According to r²SCAN, orthorhombic BeHgS2 (space group #33) has a maximum TSM electromechanical coupling k² of 1.7 %, a maximum e31,f of 0.39 C m⁻² and a maximum energy harvesting figure of merit of 1.3 GPa.